Simulation summary

Crystal & Symmetry & Functional & Energy of mixing from AgGaS2 and AgGaSe2 in the I-42d structure [meV/atom] \\
\hline
Ag2Ga2SeS3 & C2 & DFT (LDA) & 3.105 \\